Calculated properties

tetragonal P42/nmc Hf0.5Zr0.5O2 with Lu substituting 6.25% of the cation sites and charge-compensating vacancies on 1.56% of the O sites, in-plane cell vectors of the polar phase's (001) plane scaled by +2% biaxial strain, own orientation of lowest energy, one special quasi-random Hf15Zr15Lu2O63 cell
functional: r2SCAN+rVV10
remark: the tetragonal cell is distorted, and is tetragonal only on average
mean Z* of Lu: 3.80 e
mean Z* of Hf: 5.06 e
mean Z* of Zr: 5.15 e
mean Z* of O: -2.55 e

polar orthorhombic (Pca21) HfO2 with Lu on 12.5% of the cation sites and Nb on 12.5% of the cation sites, stress-free, one quasi-random Hf24Lu4Nb4O64 cell
functional: r2SCAN+rVV10
mean Z* of Lu: 3.91 e
mean Z* of Hf: 5.26 e
mean Z* of Nb: 6.20 e
mean Z* of O: -2.60 e